Computed values

borosilicate glass (Si30B8O72 model, Si:B = 15:4), reaction Si-O + HCl → Si-Cl + H-O of one molecule with one Si-O bond, one representative site, d(Si–O) = 1.62 Å, ∠Si–O–Si = 130°, attacked Si bound to 4 O, leaving O to 2 Si by r2SCAN+rVV10 (remark: this method missed its lab check on reaction energies; the glass is a bond-switching model) -> reaction energy relative to the gas-phase molecule and the pristine glass (negative = exothermic) 0.73 eV
reaction Ti(CH3)Cp2* → TiCp2* + CH3* on Si/Ti-terminated Ti5Si3(0001) by optB88-vdW//rev-vdW-DF2 (remark: this method puts whole depositions too far uphill; the program warned about an electronic state; an adsorbate's ring lies on the surface, and has nearly left its metal) -> reaction energy with each species adsorbed separately -0.86 eV
glassy CaMgSi2O6, reaction Ca-O + NH3 → Ca-NH2 + H-O of one molecule with one Ca-O bond, min. found across such bonds by PBE0-D3(BJ) on r2SCAN+rVV10 geometries (remark: the same calculation in r2SCAN+rVV10 missed its lab check on reaction energies; a learned potential made the glass; the search is unsure in glasses with a metal; the attacked bond doesn't fully break) -> reaction energy relative to the gas-phase molecule and the pristine glass (negative = exothermic) 0.37 eV
splitting of surface-bound TiBr2 into surface-bound TiBr and one bromine adatom on the silicon/titanium-terminated (131) face of C54 TiSi2 (a-axis shortest, c-axis longest) by optB88-vdW//rev-vdW-DF2 (remark: this method puts whole depositions too far uphill) -> reaction energy with each species adsorbed separately 0.75 eV
W(110) surface reaction step WF6(s) + Si(CH3)3(s) → WF5(s) + SiF(CH3)3(s), with (s) denoting an adsorbed surface species by optB88-vdW//rev-vdW-DF2 (remark: this method puts whole depositions too far uphill; an adsorbed state has a lower form, perhaps behind a barrier) -> reaction energy with each species adsorbed separately -1.57 eV
the reaction CH3CH(CH3)NCCH3* → CH3CH(CH2)NCCH3* + H* on Co/Si-terminated CoSi2(110) by RPBE//rev-vdW-DF2 (remark: not checked against measurements) -> reaction energy with each species adsorbed separately 0.44 eV
hydroxylated α-cristobalite SiO2(101) (4.9 OH/nm², single silanols), etch step (*O)2HfF2 + HF(g) + H2O(g) → (*O)HfF3 + *OH + H2O(g) (HF breaking the Hf-O back bond, with H2O as the proton's relay; once the site has reacted with 1 HF; Hf in place of the reacting Si atom; the site also has a dative bond to *OH), computational cell spanning 1.63 nm² in the surface plane by HSE06-D3(BJ)//r2SCAN+rVV10 (remark: not checked against measurements; the path runs on past a lower adduct) -> ΣE(isolated products) − ΣE(isolated reactants) -0.45 eV, energy of the adsorbed products relative to the separated reactants -0.96 eV, desorption energy of the gas-phase product 0.51 eV
reaction Sc(acac)2* → Sc(CH3C(O)CHC(CH2)O)(acac)* + H* on Sc/Si-terminated ScSi(010) (axes c < a < b), acac: acetylacetonate by RPBE//rev-vdW-DF2 (remark: this method puts whole depositions too far uphill) -> reaction energy with each species adsorbed separately -0.39 eV
Ta(CH3O)4N* → Ta(CH3O)3N* + CH3O* on the N-terminated ε-TaN(10-11) surface by optB88-vdW//rev-vdW-DF2 (remark: this method puts whole depositions too far uphill) -> reaction energy with each species adsorbed separately -1.17 eV
clean GaAs(001)-c(4×4)β, reaction GeH4(g) → GeH3* + H* (dissociative adsorption) at the two atoms of one dimer (bare As and bare As), the dimer is the middle one of its block, 1.28 nm² cell by RPBE//r2SCAN+rVV10 (remark: not checked against measurements; other bonds change too) -> reaction energy relative to the separated reactants 1.10 eV
bare Ge(100), with buckled dimers (p(2×2)), reaction ZnEt* → Zn* + Et* (further dissociation; following ZnEt2 → ZnEt* + Et*; the grafted Zn is bonded to one Ge of the surface), 1.28 nm² cell by HSE06-D3(BJ)//r2SCAN+rVV10 (remark: not checked against measurements) -> energy of reaction -0.38 eV
RhO(chd)* → Rh(chd)* + O* step on the (100) facet of Rh, chd: 1,3-cyclohexadiene by optB88-vdW//rev-vdW-DF2 (remark: this method puts whole depositions too far uphill) -> reaction energy with each species adsorbed separately -0.07 eV
glassy La2Si2O7, reaction Si-O + HBr → Si-Br + H-O of one molecule with one Si-O bond, single reaction site picked for a low TS: breaking bond 1.66 Å, first shell of attacked Si 4 O, first shell of leaving O 2 Si, angle at leaving atom 123° by PBE0-D3(BJ) on r2SCAN+rVV10 geometries (remark: the same calculation in r2SCAN+rVV10 missed its lab check on reaction energies; a learned potential made the glass; other bonds change too; the search is unsure in glasses with a metal) -> reaction energy relative to the gas-phase molecule and the pristine glass (negative = exothermic) 0.22 eV
glassy LaAlO3, reaction La-O + H2 → La-H + H-O of one molecule with one La-O bond, for cleavage of one typical La–O bond of length 2.5 Å, La center bound to 8 O, departing O bound to 1 Al and 3 La, angles at O of 92°, 98° and 104° to the bond by rev-vdW-DF2 on r2SCAN+rVV10 geometries (remark: the same calculation in r2SCAN+rVV10 missed its lab check on reaction energies; a learned potential made the glass; other bonds change too; the search is unsure in glasses with a metal; includes a lasting rearrangement of the glass) -> reaction energy relative to the gas-phase molecule and the pristine glass (negative = exothermic) 1.60 eV
surface reaction H2O(ads) + Cl(ads) → HCl(ads) + OH(ads) on Mo(110) bearing 8.9 preadsorbed Cl per nm², 1.12 nm² of surface per periodic cell by rev-vdW-DF2 (remark: not checked against measurements; the layer rearranges into a higher form than its reference, and a lower one may exist) -> reaction energy with each species adsorbed separately -0.08 eV
dissociation of adsorbed Al(C2H5)F2 into adsorbed AlF2 and C2H5 on the Al-terminated (110) surface of D0₂₃ ZrAl3 by RPBE//rev-vdW-DF2 (remark: this method puts whole depositions too far uphill) -> reaction energy with each species adsorbed separately 0.34 eV
reaction Si2Cl6* → 2 SiCl3* on Mo/Si-terminated tetragonal MoSi2(110) by r2SCAN+rVV10//rev-vdW-DF2 (remark: not checked against measurements) -> reaction energy with each species adsorbed separately -1.01 eV
surface reaction CH2CH_ads → CH2C_ads + H_ads on HfN(100), Hf/N termination by RPBE//rev-vdW-DF2 (remark: not checked against measurements) -> reaction energy with each species adsorbed separately 0.66 eV
otherwise clean Si(001)-2×1, strained by −1.5% in its plane, reaction SiH2Cl* → SiHCl* + H* (decomposition of an adsorbed fragment; the group's H moves to a surface Si atom that is three or more bonds from its site, and its Si atom bonds to a surface Si atom that is two bonds from its site) at the two atoms of one dimer (Si-SiH2Cl and Si-Cl), 2.29 nm² cell by HSE06-D3(BJ)//r2SCAN+rVV10 (remark: not checked against measurements; a bare dimer is flat rather than buckled in some state; the reference surface relaxed to a lower form) -> energy of reaction -0.41 eV, E_rxn to the product, at the best site located -0.86 eV
surface reaction CHCCHCC_ads → CHCCCC_ads + H_ads on RuAl(110), Al/Ru termination by rev-vdW-DF2 (remark: not checked against measurements) -> reaction energy with each species adsorbed separately 0.68 eV
surface step Al(acac)(CH3)2* → Al(acac)(CH3)* + CH3* over Cu(111), acac: acetylacetonate by r2SCAN+rVV10//rev-vdW-DF2 (remark: this method puts whole depositions too far uphill) -> reaction energy with each species adsorbed separately -0.39 eV
hydroxylated α-Al2O3(1-102) with surface densities of 4.1 nm⁻² terminal OH and 4.1 nm⁻² bridging OH, etch step *Al + *OH + HF(g) → *Al-F + H2O(g) (HF turning OH into H2O), computational cell spanning 1.22 nm² in the surface plane by r2SCAN+rVV10 (remark: not checked against measurements) -> ΣE(isolated products) − ΣE(isolated reactants) -0.27 eV, energy of the separated products relative to the separated reactants for the best site found -0.56 eV, energy of the adsorbed products relative to the separated reactants -2.12 eV
the reaction Al(N(CH3)2)(iPr-amd)* → Al(N(CH3)2)* + iPr-amd* on Al-terminated Ni2Al3(10-11), iPr-amd: N,N'-diisopropylacetamidinate by optB88-vdW//rev-vdW-DF2 (remark: this method puts whole depositions too far uphill) -> reaction energy with each species adsorbed separately -0.10 eV
the reaction Ir(acac)2* → Ir(acac)* + acac* on Ir(100), acac: acetylacetonate by RPBE//rev-vdW-DF2 (remark: this method puts whole depositions too far uphill) -> reaction energy with each species adsorbed separately -0.34 eV